First-principles data

When tetragonal Ru2NiGa2 (No. 107) (in the Ru2NiAl2 lattice) is calculated with DFT-LDA, the density of states within about 0.2 eV of the Fermi level is 1.289 states/eV per atom.
We ran BEEF-vdW on Zr3Rh2PdAlIn2 (Amm2) (-1% biaxial strain in the (001) plane) and found that its density of states within about 0.2 eV of the Fermi level is 0.536 states/eV per atom.